First-principles data

Q: What does DFT-r2SCAN give for intermetallic RuGa3 (P42/mnm)?
A: The me* is 0.85 m_0.

As measured, BiSeBr (Pnma) has an optical gap of 1.54 eV (light polarised E perpendicular to c).
Task: estimate the DFT-HSE06 result for BiSeBr (Pnma).
Answer: calculated energy band gap 2.20 eV